| Compound | Functional | Remark | Result |
|---|---|---|---|
| YIr/InAlP2(001) stack | r²SCAN with HSE06 band edges | this method failed its lab check | Schottky barrier height for electrons 0.84 eV; Schottky barrier height for holes 1.39 eV |
| perovskite LaLuO3(100)/cubic antiperovskite Ca3PN(110) junction | r²SCAN+rVV10 | - | work per unit area to separate the interface into two free surfaces 1.01 J/m2; minimum atom–atom distance between film and substrate 2.25 Å; dipole-induced potential shift at the interface 0.83 eV |
| tetragonal InGaSb2(001) [zincblende (100)] on top of zinc-blende ZnTe(100), lattice match 2 | HSE | not checked against measurements | barrier height for holes going from InGaSb2 to ZnTe 0.59 eV; barrier height for electrons going from ZnTe to InGaSb2 -1.34 eV |
| α-Cr2O3(01-12) on top of tetragonal Si3Ge(112) [diamond structure (110)] | r²SCAN+rVV10 with HSE06 band edges | - | barrier height for holes going from Cr2O3 to Si3Ge -2.65 eV; barrier height for electrons going from Si3Ge to Cr2O3 1.07 eV |